Compound	Space group	Case	Functional	Remark	Result
2×1-reconstructed Ge(001), otherwise H-terminated	-	reaction Ga(CH3)2* + H* → GaCH3* + CH4(g) (elimination from an adsorbed fragment; the group's CH3 leaves with the other site's H) at neighbouring atoms of two dimers in one row (Ge-Ga(CH3)2 and Ge-H), surface cell area 2.56 nm²	HSE06-D3(BJ)//r²SCAN+rVV10	not checked against measurements	reaction energy (to the separated products) 0.19 eV; reaction energy (to the adsorbed products, before desorption) 0.19 eV; desorption energy of the gaseous product 0.00 eV
Σ85 (760)[001] symmetric tilt grain boundary in fcc Rh	-	-	DFT (PBEsol)	not checked against measurements; a lower structure may exist; may depend on the cell's size	work of separation 4.84 J/m²
H interstitial in amorphous InGaZnO$_4$ (cooling rate 3 K/ps)	-	168-atom supercell, sample 1	r²SCAN + transition-state theory	a learned potential made the glass; the activation energy is too high, to judge by measurements; corrected for the glass's own relaxation	activation energy of the defect's diffusivity (charge +1, 100 to 400 °C) 1.30 eV; log10 of the diffusivity's Arrhenius prefactor in cm²/s (charge +1, 100 to 400 °C) -0.6
zinc-blende AlP	F-43m	N on P's site	DD-RSH-CAM	-	only stable charge 0.00 e
isolated system of one neutral iodine atom and one neutral tungsten atom	-	lowest state found, referenced to the free atoms	scalar-relativistic Hartree-Fock	not checked against measurements	interaction energy (0.4 Å apart) 8457.2 eV; interaction energy (0.45 Å apart) 5852.2 eV; interaction energy (0.5 Å apart) 4186.8 eV; interaction energy (0.6 Å apart) 2305.1 eV; interaction energy (0.7 Å apart) 1327.2 eV; interaction energy (0.8 Å apart) 790.9 eV
OH-terminated amorphous HfO$_2$ (6.7 OH nm⁻²)	-	reaction [C2H5O]* + Ru(EtCp)2 → EtCp* + [C2H5O]Ru(EtCp) (Ru(EtCp)2 = bis(ethylcyclopentadienyl)ruthenium) at a full inhibitor layer of ethanol (bound by EtOH + OH* → C2H5O* + H2O; 5.9 per nm²), less one molecule per cell,, 1.19 nm² surface unit cell	HSE06-D3(BJ)//r²SCAN+rVV10	not checked against measurements; from a constrained structure, not a true saddle; one patch of a glass that a learned potential made	transition-state energy (relative to the separated reactants) 4.78 eV; activation barrier (from the adsorbed state) 5.76 eV
Mo(110) surface reaction step Al(CH$_3$)$_3$F(s) + MoO$_2$F(s) → Al(CH$_3$)$_2$F(s) + MoO$_2$(CH$_3$)F(s), with (s) denoting an adsorbed surface species	-	-	r²SCAN+rVV10//rev-vdW-DF2	this method puts whole depositions too far uphill; a pose with a barely broken bond is lower	reaction energy (each species adsorbed separately) -0.54 eV
amorphous phase of In-Ga-Zn-O with 3:2:1 cation stoichiometry	-	In atom (bonded to 5 O; to 6 O without the defect; 2.38 Å from the defect) at an O vacancy (charge +2; the missing O was bonded to 3 In and 1 Ga; nearest metals Ga at 2.1 Å, In at 2.3 Å, In at 2.4 Å, In at 2.8 Å and Zn at 2.9 Å)	HSE06 on r²SCAN geometries	such values missed their lab check, which had only other elements; a learned potential made the glass; includes a lasting rearrangement of the glass	quadrupole coupling C_Q of ¹¹⁵In 219 MHz
aqueous-phase oxidation, with HO$_2$⁻ as the oxidant, of the silicon–germanium bond in the Si(OSiH$_3$)(GeH$_3$)$_2$-GeH$_3$ cluster used to model SiGe under its native oxide	-	1 M etchant, +3 explicit H2O, multi-step oxidation	ωB97M-V/SMD//B3LYP-D4	this method missed its lab check	electronic energy of the reactant complex relative to the separated reactants -33.0 kJ/mol; electronic energy of the intermediate relative to the separated reactants (adduct) -68.6 kJ/mol; electronic energy of the second transition state relative to the separated reactants (Ge-O forms, Si-Ge breaks, O-O breaks and H transfer) -44.0 kJ/mol; electronic energy of the product complex relative to the separated reactants -511.7 kJ/mol
amorphous SiO2 with 4.1 OH per nm²	-	reaction O-H* + Ru(tmm)(CO)3 → O-Ru(CO)3(tmm·H)* (Ru(tmm)(CO)3 = tricarbonyl(trimethylenemethane)ruthenium) at a full inhibitor layer of (dimethylamino)trimethylsilane (bound by SiMe3(NMe2) + H* → SiC3H9* + C2H7N; 2.8 per nm²), less one molecule per cell,, 1.45 nm² cell, gas at 10 Pa	transition-state theory on r²SCAN+rVV10	not checked against measurements; one patch of a glass that a learned potential made; the slab has a lower form; with estimated vibrations	Arrhenius activation energy of the reaction from the adsorbed state (250 °C) 1.59 eV; log10 of the prefactor of the reaction from the adsorbed state in s⁻¹ (250 °C) 11.9; log10 of the rate constant of the reaction from the adsorbed state in s⁻¹ (250 °C) -3.4; log10 of the reverse rate constant in s⁻¹ (250 °C) 1.8; log10 of the forward rate per site in s⁻¹, ignoring the reverse reaction (250 °C) -11.5
pristine Ir(111)	-	Cl atom (bonded to Mo) of intact adsorbed MoOCl4, 0.98 nm⁻² coverage	RPBE ΔSCF on r²SCAN+rVV10 geometries	not checked against measurements; partly dissociated, with a bond stretched by over 18%; at best metastable, as a reacted form is lower; a charge-transfer final state, so the main line may lie higher	core-level Cl 2p3/2 binding-energy shift (relative to Cl bonded to Mo in gaseous MoOCl4, after adding the adsorbate-free surface's work function) -2.61 eV
HF-induced Si–N scission of Si(NHSiH$_3$)(OSiH$_3$)(OH)-NHSiH$_3$ (SiON cluster model) in water	-	microsolvated by 3 extra waters, 1 mol/L etchant, associative route	LC-ωPBE-D3(BJ)/SMD//B3LYP-D4	this method missed its lab check; the change with temperature is unreliable; ωB97M-V's Si-N barriers are far below those from measured etch rates	log10 of the Eyring rate per bond in s⁻¹ (80 °C, 1 mol/L of etchant) 3.6
bcc Mo(110) / Pd3Si-terminated Fe2P-type Pd2Si(0001) junction	-	sequence from the lowest layer up, 21:4 near-coincidence of surface cells, strains within 1.6%, 14° rotation between one crystal's close-packed rows and the next's	r2SCAN meta-GGA	this method missed its lab check; an idealized interface	work of adhesion (between the lower Mo and the upper Pd2Si) 3.49 J/m²
brookite TiO$_2$(001) (Pbca, free-standing slab, 6 cation layers)	-	2 oxygen per 50 Å² of each face exchanged for 2 fluorine apiece, indices for lattice parameters 9.2, 5.4 and 5.1 Å	r²SCAN+rVV10	not checked against measurements	mean bond length of F bound to 1 cation (at the face with the higher vacuum level) 1.76 Å; mean Bader charge of F bound to 1 cation (at the face with the higher vacuum level) -0.60 e; mean bond length of F bound to 2 cations (at the face with the higher vacuum level) 2.00 Å; mean Bader charge of F bound to 2 cations (at the face with the higher vacuum level) -0.74 e; mean bond length of O bound to 2 cations (at the face with the higher vacuum level) 1.81 Å; mean Bader charge of O bound to 2 cations (at the face with the higher vacuum level) -1.05 e
amorphous Ga-Zn-O with Ga:Zn = 2:1	-	H atom (of a hydroxyl; nearest O at 1.048 and 1.45 Å; its O has Ga at 1.89 Å (which has 4 O), Ga at 1.89 Å (4 O)) at interstitial H (charge +1; as a hydroxyl; nearest metals Ga at 2.2 Å, Ga at 2.3 Å, Ga at 2.6 Å, Ga at 2.8 Å and Ga at 3.4 Å)	r2SCAN meta-GGA	such values missed their lab check, which had only other elements; a learned potential made the glass	quadrupole coupling C_Q of ²H 0.108 MHz; field-gradient asymmetry η 0.26
rock-salt AlN doped with 4.17 at.% Dy (cation basis)	-	0 GPa, Al$_{46}$Dy$_2$N$_{48}$ quasirandom supercell, single configuration	r²SCAN+rVV10	this method missed its lab check	energy relative to the wurtzite phase 342.4 meV per formula unit